Computed values

## tetragonal scandium tantalate (I4₁md)
DFT-PBEsol results
elastic constant C13: 144.0 GPa
elastic constant C33: 438.6 GPa
elastic constant C44: 96.29 GPa

## trigonal LiSbTe₂ (P-3m1)
DFT-PBE results
elastic constant C13: 17.16 GPa
elastic constant C33: 45.29 GPa
elastic constant C44: 19.03 GPa
polycrystalline Poisson's ratio ν (Hill average): 0.248
longitudinal acoustic velocity (polycrystalline average): 3.183 km s⁻¹
polycrystalline transverse sound velocity: 1.843 km s⁻¹

## tetragonal HfTi₂Fe (P4/mmm)
DFT (LDA) results
elastic constant C13: 105.3 GPa
elastic constant C33: 207.8 GPa
elastic constant C44: 49.26 GPa
polycrystalline Poisson's ratio ν (Hill average): 0.328
longitudinal acoustic velocity (polycrystalline average): 5.007 km s⁻¹
polycrystalline transverse sound velocity: 2.533 km s⁻¹

## rhombohedral ordered Mg₀.₂₅Cd₀.₇₅S₀.₂₅Se₀.₇₅ (R3m)
DFT-PBEsol results
elastic constant C13: 37.74 GPa
elastic constant C33: 83.65 GPa
elastic constant C44: 13.41 GPa
polycrystalline Poisson's ratio ν (Hill average): 0.366
longitudinal acoustic velocity (polycrystalline average): 3.895 km s⁻¹
polycrystalline transverse sound velocity: 1.791 km s⁻¹